Simulation summary

We ran PET-OMat-S (machine-learned potential) on SnGeSSe (space group #26) and found that its formation energy is -0.35 eV per atom.
When a (10-10) thin film of GaN (about 8 Å thick, with In for the outermost Ga) is calculated with PBE0@PBE, the ionization potential is 5.92 eV.
When the (100) PtCuAl2 surface (space group #4) (4.7 Å film) is calculated with MACE-MPA-0 (machine-learned potential), the surface energy is 1.05 J/m².
We ran PBE on a Mg atom occupying a Zn lattice site (site 3 of 3) in CoZn3O4 (space group #6) (1 in 12) (remark: doubtful) and found that its density of states within about 0.4 eV of the Fermi level is 0.122 states/eV per atom.
When the (100) ordered Cd0.2Zn0.8Se surface (space group #119) (6.2 Å film) is calculated with LDA (remark: doubtful: it includes the strain energy of another functional's geometry), the surface energy is 0.52 J/m².
When a sheet of InTe (space group R3m) (1 layer) is calculated with PBE+D3(BJ), the ionization potential is 5.47 eV.
We ran HSE06 on the (11-20) surface of GaVC2 (space group P63mc) (6.6 Å film) and found that its calculated band gap is 1.26 eV.
When W3Mn3C (space group Fd-3m) is calculated with PBEsol, the lattice constant a is 11.01 Å.
When a neutral In vacancy (site 6 of 6) in In6AlP2As5 (space group P1) (28-atom cell) is calculated with PBEsol (remark: doubtful), the net spin moment of the cell is 0.438 μB and the largest spin moment on one atom is 0.110 μB.
We ran PBEsol on a neutral K vacancy in KPd2O3 (space group R-3m) (24-atom cell) and found that its calculated widest gap near the Fermi level is 0.654 eV and its calculated gap between filled and empty levels is 0.000 eV.
When PbSn (space group #216) is calculated with PBE, the lattice constant a is 6.867 Å.
When a neutral vacant Sn site (next to 4 Sn) in ordered Sn0.5Ge0.25Si0.25 (space group #156) (32-atom cell) is calculated with r²SCAN, the density of states within about 0.4 eV of the Fermi level is 0.235 states/eV per atom.
When Sc2CO (space group #166) is calculated with SevenNet-l3i5 (machine-learned potential), the volume is 12.1 Å³ per atom.
When ordered CdTe0.75Se0.25 (space group #215) is calculated with bond-order (force field), the volume is 32.3 Å³ per atom.
When the (111) Au3Cd surface (space group #221) (4.9 Å film) is calculated with PBE, the surface energy is 0.59 J/m².
We ran EAM (force field) on the (111) surface of Cu (space group Fm-3m) (22.7 Å film) and found that its surface energy is 1.18 J/m². Measurements on Cu (fcc, Fm-3m) find a mean surface energy of 1.75 J/m².